Simulation summary

With DFT-PBEsol, we obtain for Ta₂V₄CN₂ (C2, no. 5) a Debye temperature from elastic constants of 573.8 K.
With hybrid DFT (HSE06), we obtain for BaSrPdO₂Se (I4/mmm, no. 139) a Debye temperature from elastic constants of 299.0 K.
With DFT-PBEsol, we obtain for Rb₂AuI (P4/mmm, no. 123) a Debye temperature from elastic constants of 124.6 K.
Calculations on In₇P₆As (R3m, no. 160) with DFT-PBEsol yield a Debye temperature from elastic constants of 284.7 K.
Calculations on Li₂MgGeTe₄ (I4̄, no. 82) with DFT-PBEsol yield a Debye temperature from elastic constants of 155.2 K.
Calculations on Sr2IrRhIn4 (Amm2) with DFT-PBEsol yield a Debye temperature from elastic constants of 206.0 K.
Calculations on ordered BeSn₀.₅Si₀.₅As₂ (I4̄, no. 82) with HISS yield a Debye temperature from elastic constants of 423.9 K.
Calculations on YScInN3 (I4mm) with DFT-PBEsol yield a Debye temperature from elastic constants of 589.5 K.
Calculations on ordered Ba₀.₅Sr₀.₅Sc₂InGa (Amm2, no. 38) with DFT-PBEsol yield a Debye temperature from elastic constants of 239.3 K.
With DFT (r2SCAN), we obtain for CuTlGeS₄ (I4̄, no. 82) a Debye temperature from elastic constants of 234.5 K.
With DFT-PBEsol, we obtain for Cd₄Zn₃S₆Se (R3m, no. 160) a Debye temperature from elastic constants of 251.9 K.
Calculations on Ba₄Hf₃PbO₁₂ (P4/mmm, no. 123) with DFT-PBEsol yield a Debye temperature from elastic constants of 453.7 K.
Calculations on ordered Cs₀.₇₅Rb₀.₂₅Cl (Cmmm, no. 65) with DFT-PBEsol yield a Debye temperature from elastic constants of 142.3 K.
Calculations on CaPdH₆ (R3̄m, no. 166) with PBEsol+SOC yield a Debye temperature from elastic constants of 454.9 K.
Calculations on ordered Ba₀.₂₅Ca₀.₇₅O (P4/mmm, no. 123) with DFT (LDA) yield a Debye temperature from elastic constants of 496.0 K.
Calculations on Ti₂NbGe₂Si₄ (C222, no. 21) with DFT-PBEsol yield a Debye temperature from elastic constants of 642.3 K.
Calculations on Sn₃Ge₃S₂Se₂Te₂ (Cm, no. 8) with MACE-MPA-0 (machine-learned potential) yield a Debye temperature from elastic constants of 153.3 K.
Calculations on MgZrGa2 (P4/mmm) with DFT-PBEsol yield a Debye temperature from elastic constants of 413.1 K.
Calculations on TaIr (Pnma, no. 62) with DFT-PBEsol yield a Debye temperature from elastic constants of 295.1 K.
With DFT-PBEsol, we obtain for Sc₆P₃TeSe₂ (C2/m, no. 12) a Debye temperature from elastic constants of 442.8 K.
Calculations on Pd₅Sn (C2/m, no. 12) with DFT-PBEsol yield a Debye temperature from elastic constants of 285.7 K.
With DFT-PBEsol, we obtain for Cs3Ag3P2 (R-3m) a Debye temperature from elastic constants of 134.3 K.
With DFT-PBEsol, we obtain for Li4AgBr5 (R3m) a Debye temperature from elastic constants of 142.3 K.
With DFT-PBEsol, we obtain for ordered In₀.₂Ga₀.₈As₀.₄Sb₀.₆ (R3m, no. 160) a Debye temperature from elastic constants of 259.8 K.